Compound  Space group  System  Method  Remark  Result
Fe$_2$InS$_2$  I4/mmm  -  DFT (LDA)  -  density of states within about 0.4 eV of the Fermi level 0.430 states/eV per atom
LaZnSi  I4$_1$md  -  TASK  -  density of states within about 0.4 eV of the Fermi level 0.510 states/eV per atom
BaCaHg$_2$Ge$_2$  P$\bar{3}$m1  periodic 1/1 multilayer  DFT-PBEsol  -  density of states within about 0.4 eV of the Fermi level 0.241 states/eV per atom
AuNiO$_2$  R$\bar{3}$m  -  r²SCAN-L  -  density of states within about 0.4 eV of the Fermi level 0.462 states/eV per atom; spin polarisation near the Fermi level 76.53 %; largest spin moment on one atom 0.995 μB
InGaBiAs  Pmm2  periodic 1/1 multilayer  TASK  -  density of states within about 0.4 eV of the Fermi level 0.040 states/eV per atom
MnP-type PdGe  Pnma  -  MVS  -  density of states within about 0.4 eV of the Fermi level 0.263 states/eV per atom
Sr2Ag4ZnGe3  P-4m2  -  DFT-PBEsol  -  density of states within about 0.4 eV of the Fermi level 0.438 states/eV per atom
hcp Ti  -  -  DFT (r2SCAN)  -  density of states within about 0.4 eV of the Fermi level 1.135 states/eV per atom
Hf$_2$CuPd  Pmm2  periodic 3/3 multilayer  DFT (r2SCAN)  -  density of states within about 0.4 eV of the Fermi level 0.535 states/eV per atom
Ti$_3$Ag  Pm$\bar{3}$n  -  WC  -  density of states within about 0.4 eV of the Fermi level 1.301 states/eV per atom
Pd$_2$NiPtSi$_2$  P2$_1$/m  periodic 4/4 multilayer  N12  doubtful: the k-mesh, or the interpolation on it, may be too coarse  density of states within about 0.4 eV of the Fermi level 0.216 states/eV per atom
NbMoNi6  P-3m1  2 + 2 superlattice  DFT-PBEsol  -  density of states within about 0.4 eV of the Fermi level 0.811 states/eV per atom